Ti2Nb2CN3 in #139 by DFT (PBE) (remark: doubtful: it includes the strain energy of another functional's geometry) => energy of mixing ΔE_mix (reference states: TiNbN2 and TiNbC2, both in space group P4/mmm) -28.86 meV per atom
TiNbCN in #119 by r2SCAN meta-GGA (remark: doubtful: it includes the strain energy of another functional's geometry) => energy of mixing ΔE_mix (reference states: TiNbN2 and TiNbC2, both in space group P4/mmm) -39.21 meV per atom